Computed values

## a-HfO2 (6.7 OH/nm²), surface Hf atom (bonded to 6 O, and to O of the adsorbate; 3.0 Å below the adsorbate-free surface's top heavy atom) beside intact adsorbed H2O2, areal coverage of 0.84 per square nanometer
HSE06 ΔSCF on r2SCAN+rVV10 geometries results
remark: its lab check passed, but had no case like this; one small patch, and a learned potential made the glass; its calibration, in a metal, may not carry over; less sure for a transition metal in a compound
BE(Hf 4f7/2) relative to E_vac of the surface prior to adsorption (single-line experimental calibration): 20.90 eV